First-principles data

Q: What does PBEsol give for Sr₃Ru₂O₅Br₂ (I4/mmm) ((001) plane strained biaxially by -1.5%)?
A: The V/N is 16.9 A^3/atom.

Q: What does PBE+U+D3(BJ) give for copper indium scandium oxide (Cu₂InScO₄) (P3̄m1) (lattice parameters set to Cu₂InAlO₄ values) (remark: without LO-TO splitting)?
A: The highest Γ-point phonon frequency is 778 cm⁻¹.

Q: What does PBE give for bilayer strontium ruthenate (Sr₃Ru₂O₇) (I4/mmm)?
A: The lattice parameter a is 3.972 Å, the unit-cell edge length c is 20.47 Å, the ρ is 5.934 g/cc, the ⟨dNN⟩ is 2.138 Å, the minimum first-shell distance around Sr is 2.460 Å and the d_max from Sr to its first coordination shell is 2.819 Å.
Experiment gives Sr3Ru2O7 (I4/mmm) a = 3.89, c = 20.552 Å (Sr3Ti2O7 type).

Task: estimate the PBE result for In₂AlAsSb₂ (Pm) (lattice parameters set to In₂GaAsSb₂ values).
Answer: ⟨dNN⟩ 2.671 Å and average nearest-neighbor distance at the 4-coordinate Al site 2.672 Å